Simulation summary

Crystal  Space group  Functional  Result
BaGe  Cmcm  r²SCAN  ΔH_f -0.7 eV/atom
fcc Pd(100)/hexagonal Nb3Te4(10-10)  -  r²SCAN+rVV10  shortest distance across the interface 2.46 angstrom